DFT results

B solute occupying an interstice in the Σ9 (114)/[1-10] symmetric tilt GB of bcc W (34-site bicrystal (narrowest width 4.5 Å, GBs 13 Å apart) with one B per 0.21 nm² of GB, stretched normal to the GB plane at 0 K with the lateral cell vectors frozen) was studied in r2SCAN, where its mean lateral stress (at the highest normal stress, tension positive) equals 26.6 GPa and its shear stress on the boundary plane (at the highest normal stress) equals 0.0 GPa.
Within r2SCAN, the fcc Cu Σ5(210)[001] symmetric tilt grain boundary with substitutional Pb (30-site bicrystal (narrowest width 3.6 Å, GBs 12 Å apart) with one Pb per 0.14 nm² of GB, stretched normal to the GB plane at 0 K with the lateral cell vectors frozen) is found to have a mean lateral stress (at the highest normal stress, tension positive) of 6.4 GPa and a shear stress on the boundary plane (at the highest normal stress) of 0.0 GPa.